First-principles data

| crystal | symmetry | functional | E_form [eV per atom] |
|---|---|---|---|
| monoclinic MoW2Mn6Si3 | C2/m | DFT (r2SCAN) | -0.08 |